Relaxed structures from a DFT study of the etch step (*N)(*O)2Si(NH2) + HF(g) + H2O(g) → (*N)(*O)2SiF + H2O(g) + NH3(g) (HF replacing NH2, with H2O as the proton's relay) on amorphous Si2N2O with 1.7 NH2, 3.4 OH and 3.4 NH per nm²

They can include metastable forms, forms that only their symmetry keeps from distorting, and reference structures, such as a clean host or a free molecule. Many lattices were held, and may come from another functional. Learned potentials proposed many of the starting structures, and made any amorphous part.

A slab (1 F, 27 H, 38 N, 19 O and 35 Si atoms), relaxed in r2SCAN+rVV10 with the first 43 atoms held:
120
Lattice="10.922 0 0 0.0679 10.7905 0 0 0 27.5" pbc="T T F"
H 0.708 9.594 6
H 10.115 7.177 6.79
N 0.896 10.101 6.853
H 7.609 5.787 6.981
H 4.85 7.588 7.139
H 3.106 3.447 7.18
H 0.412 4.178 7.151
H 6.426 8.573 7.28
H 3.903 5.499 7.486
H 7.761 3.693 7.649
O 9.733 1.228 7.785
H 4.053 0.94 7.923
N 7.094 8.241 7.956
Si 10.594 10.637 7.956
N 2.712 3.195 8.079
Si 4.576 6.609 8.206
Si 7.427 6.565 8.23
Si 10.137 7.73 8.165
N 9.49 9.339 8.226
N 7.232 0.273 8.261
Si 1.631 9.395 8.302
H 3.095 9.39 8.338
N 7.762 3.069 8.437
Si 1.142 3.917 8.402
H 6.286 0.528 8.525
Si 8.35 1.501 8.583
N 0.922 7.84 8.628
Si 3.59 1.934 8.909
Si 7.85 9.495 8.861
N 6.018 6.035 9.082
N 8.939 6.819 9.06
N 0.775 10.541 9.269
N 3.588 7.161 9.469
O 0.424 2.97 9.571
N 1.164 5.246 9.554
Si 1.85 6.815 9.665
O 4.874 2.335 9.835
O 2.588 1.441 10.069
Si 8.107 3.356 10.133
N 8.503 1.684 10.305
N 9.365 4.446 10.44
Si 9.002 6.091 10.548
Si 0.161 4.258 10.594
Si 1.458 0.439 10.61
N 7.66 9.65 10.608
Si 6.163 5.464 10.728
N 6.689 3.827 10.953
Si 7.773 0.529 11.246
Si 3.83 7.168 11.19
Si 5.572 2.564 11.281
O 10.334 6.61 11.293
N 2.102 7.252 11.348
O 2.45 10.027 11.269
N 7.522 6.304 11.396
O 4.792 5.879 11.495
N 0.436 1.038 11.89
N 6.258 1.092 11.925
Si 1.798 8.776 12.068
N 0.13 9.105 12.079
O 4.397 8.351 12.159
O 4.621 3.356 12.313
N 0.41 4.019 12.326
Si 7.966 9.207 12.316
N 8.801 10.726 12.531
Si 10.418 7.637 12.56
Si 10.469 10.615 12.692
Si 0.827 2.418 12.876
Si 7.994 6.408 13.044
N 8.818 7.91 12.978
N 2.454 2.237 13.319
Si 5.908 0.177 13.4
N 6.626 9.339 13.395
Si 3.677 3.38 13.596
Si 10.735 5.071 13.725
N 0.359 6.738 13.707
N 2.307 8.672 13.718
Si 3.975 8.986 13.655
N 4.302 10.693 13.738
N 8.967 5.155 13.786
O 3.19 4.831 14.099
O 10.897 2.142 14.266
N 6.855 6.474 14.307
O 10.727 10.468 14.317
Si 3.237 1.136 14.418
O 6.611 1.031 14.61
Si 6.467 8.135 14.71
Si 1.368 7.672 14.782
N 4.37 2.436 14.886
O 6.851 3.706 14.99
Si 7.701 5.11 15.044
N 4.781 8.268 14.989
N 0.623 4.562 15.149
Si 0.324 0.877 15.256
Si 6.019 2.356 15.332
H 4.27 7.477 15.39
N 2.015 0.706 15.519
H 0.352 3.676 15.548
Si 2.254 5.017 15.461
H 10.786 9.096 15.534
N 2.362 6.685 15.779
O 0.501 8.471 15.909
O 7.39 8.491 16.001
H 2.283 0.112 16.299
H 7.529 9.41 16.289
H 4.627 9.607 16.337
H 3.344 3.377 16.434
O 10.526 0.971 16.684
O 2.835 4.157 16.711
N 8.1 5.407 16.66
H 9.595 0.695 16.802
H 2.194 6.913 16.755
H 8.395 6.353 16.873
N 6.253 1.99 17.032
O 4.476 10.321 17.001
F 7.996 0.228 17.121
H 7.303 1.021 17.1
H 8.653 4.737 17.175
H 5.489 1.399 17.368
H 6.36 2.787 17.651
H 4.564 9.874 17.85

A slab (1 F, 27 H, 38 N, 19 O and 35 Si atoms), relaxed in r2SCAN+rVV10 with the first 43 atoms held:
120
Lattice="10.922 0 0 0.0679 10.7905 0 0 0 27.5" pbc="T T F"
H 0.708 9.594 6
H 10.115 7.177 6.79
N 0.896 10.101 6.853
H 7.609 5.787 6.981
H 4.85 7.588 7.139
H 3.106 3.447 7.18
H 0.412 4.178 7.151
H 6.426 8.573 7.28
H 3.903 5.499 7.486
H 7.761 3.693 7.649
O 9.733 1.228 7.785
H 4.053 0.94 7.923
N 7.094 8.241 7.956
Si 10.594 10.637 7.956
N 2.712 3.195 8.079
Si 4.576 6.609 8.206
Si 7.427 6.565 8.23
Si 10.137 7.73 8.165
N 9.49 9.339 8.226
N 7.232 0.273 8.261
Si 1.631 9.395 8.302
H 3.095 9.39 8.338
N 7.762 3.069 8.437
Si 1.142 3.917 8.402
H 6.286 0.528 8.525
Si 8.35 1.501 8.583
N 0.922 7.84 8.628
Si 3.59 1.934 8.909
Si 7.85 9.495 8.861
N 6.018 6.035 9.082
N 8.939 6.819 9.06
N 0.775 10.541 9.269
N 3.588 7.161 9.469
O 0.424 2.97 9.571
N 1.164 5.246 9.554
Si 1.85 6.815 9.665
O 4.874 2.335 9.835
O 2.588 1.441 10.069
Si 8.107 3.356 10.133
N 8.503 1.684 10.305
N 9.365 4.446 10.44
Si 9.002 6.091 10.548
Si 0.161 4.258 10.594
Si 1.454 0.441 10.61
N 7.656 9.659 10.613
Si 6.164 5.466 10.729
N 6.689 3.828 10.954
Si 3.833 7.171 11.187
Si 7.776 0.535 11.257
Si 5.572 2.566 11.283
O 10.338 6.609 11.289
N 2.103 7.256 11.347
O 2.449 10.037 11.274
N 7.522 6.307 11.393
O 4.792 5.882 11.495
N 0.418 1.038 11.882
N 6.275 1.114 11.971
O 4.4 8.362 12.141
Si 1.805 8.779 12.069
N 0.135 9.107 12.082
O 4.596 3.367 12.285
N 0.41 4.023 12.322
Si 7.964 9.208 12.324
N 8.799 10.727 12.541
Si 10.425 7.638 12.555
Si 10.468 10.611 12.698
Si 0.805 2.417 12.862
Si 8.003 6.415 13.038
N 8.826 7.912 12.971
N 2.435 2.23 13.283
Si 5.923 0.164 13.432
N 6.636 9.332 13.417
Si 3.641 3.386 13.558
Si 10.738 5.074 13.72
N 0.365 6.741 13.707
N 2.317 8.67 13.716
Si 3.991 8.968 13.656
N 4.311 10.681 13.716
N 8.979 5.156 13.765
O 3.161 4.832 14.077
O 10.894 2.151 14.265
N 6.871 6.462 14.3
O 10.726 10.474 14.322
Si 3.228 1.114 14.351
O 6.581 0.997 14.709
Si 6.459 8.109 14.733
N 4.34 2.43 14.837
O 6.809 3.704 14.807
Si 1.377 7.673 14.779
Si 7.7 5.077 14.999
N 4.784 8.234 14.964
N 0.62 4.562 15.147
Si 0.332 0.888 15.249
Si 5.98 2.398 15.242
H 4.254 7.497 15.43
N 2.034 0.653 15.463
Si 2.247 5.017 15.454
H 10.787 9.092 15.549
H 0.311 3.71 15.59
N 2.362 6.679 15.783
O 0.525 8.484 15.911
O 7.401 8.424 16.015
H 2.302 10.697 16.122
H 3.249 3.312 16.392
H 7.393 9.299 16.451
N 8.061 5.193 16.64
O 10.607 0.979 16.701
O 2.854 4.146 16.691
H 2.194 6.909 16.758
H 9.803 1.518 16.917
N 6.162 2.346 17.028
H 8.46 6.065 16.964
H 8.474 4.389 17.104
H 7.282 2.372 17.26
H 5.829 1.477 17.447
F 8.566 2.275 17.442
H 5.713 3.136 17.489
H 8.052 0.558 17.639
O 7.497 10.599 17.728
H 7.832 10.085 18.469

A slab (1 F, 27 H, 38 N, 19 O and 35 Si atoms), relaxed in r2SCAN+rVV10 with the first 43 atoms held:
120
Lattice="10.922 0 0 0.0679 10.7905 0 0 0 27.5" pbc="T T F"
H 0.708 9.594 6
H 10.115 7.177 6.79
N 0.896 10.101 6.853
H 7.609 5.787 6.981
H 4.85 7.588 7.139
H 3.106 3.447 7.18
H 0.412 4.178 7.151
H 6.426 8.573 7.28
H 3.903 5.499 7.486
H 7.761 3.693 7.649
O 9.733 1.228 7.785
H 4.053 0.94 7.923
N 7.094 8.241 7.956
Si 10.594 10.637 7.956
N 2.712 3.195 8.079
Si 4.576 6.609 8.206
Si 7.427 6.565 8.23
Si 10.137 7.73 8.165
N 9.49 9.339 8.226
N 7.232 0.273 8.261
Si 1.631 9.395 8.302
H 3.095 9.39 8.338
N 7.762 3.069 8.437
Si 1.142 3.917 8.402
H 6.286 0.528 8.525
Si 8.35 1.501 8.583
N 0.922 7.84 8.628
Si 3.59 1.934 8.909
Si 7.85 9.495 8.861
N 6.018 6.035 9.082
N 8.939 6.819 9.06
N 0.775 10.541 9.269
N 3.588 7.161 9.469
O 0.424 2.97 9.571
N 1.164 5.246 9.554
Si 1.85 6.815 9.665
O 4.874 2.335 9.835
O 2.588 1.441 10.069
Si 8.107 3.356 10.133
N 8.503 1.684 10.305
N 9.365 4.446 10.44
Si 9.002 6.091 10.548
Si 0.161 4.258 10.594
Si 1.454 0.442 10.61
N 7.657 9.654 10.616
Si 6.159 5.463 10.726
N 6.686 3.826 10.955
Si 3.832 7.179 11.189
Si 7.772 0.533 11.254
Si 5.569 2.561 11.29
O 10.336 6.611 11.287
N 2.102 7.259 11.347
O 2.447 10.036 11.272
N 7.519 6.309 11.377
O 4.792 5.888 11.497
N 0.43 1.043 11.889
N 6.265 1.098 11.957
O 4.393 8.376 12.143
Si 1.797 8.783 12.068
N 0.128 9.111 12.081
O 4.616 3.353 12.323
N 0.423 4.021 12.32
Si 7.965 9.212 12.331
N 8.8 10.73 12.54
Si 10.42 7.64 12.553
Si 10.469 10.62 12.699
Si 0.827 2.419 12.874
Si 7.996 6.406 13.015
N 8.819 7.907 12.973
N 2.45 2.23 13.327
Si 5.925 0.181 13.446
N 6.643 9.338 13.441
Si 3.67 3.377 13.606
N 8.978 5.15 13.739
Si 10.744 5.071 13.705
N 0.362 6.739 13.698
N 2.301 8.682 13.717
Si 3.973 8.982 13.658
N 4.313 10.691 13.756
O 3.172 4.826 14.105
O 10.892 2.162 14.265
N 6.85 6.437 14.258
O 10.733 10.485 14.321
Si 3.233 1.124 14.417
O 6.614 1.046 14.667
Si 6.425 8.076 14.692
Si 1.363 7.677 14.777
N 4.354 2.433 14.905
N 4.763 8.211 14.945
O 6.78 3.757 14.987
Si 7.728 5.087 14.992
N 0.603 4.578 15.151
Si 0.309 0.906 15.262
Si 6 2.378 15.357
H 4.223 7.477 15.405
N 2.009 0.677 15.511
Si 2.237 5.021 15.468
H 10.791 9.125 15.504
H 0.299 3.72 15.585
N 2.346 6.688 15.783
O 0.473 8.472 15.89
O 7.328 8.418 16.031
H 2.213 0.005 16.244
H 3.29 3.357 16.427
H 7.635 7.621 16.493
N 8.292 5.435 16.56
H 9.203 5.887 16.57
O 10.513 0.982 16.685
O 2.817 4.156 16.715
H 2.204 6.929 16.759
H 9.772 1.597 16.904
N 6.291 2.15 17.071
H 8.336 4.648 17.204
H 7.202 9.734 17.219
H 7.542 2.425 17.275
H 6.295 1.158 17.38
F 8.648 2.624 17.412
H 5.722 2.707 17.701
O 7.156 10.423 17.912
H 8.074 10.678 18.059
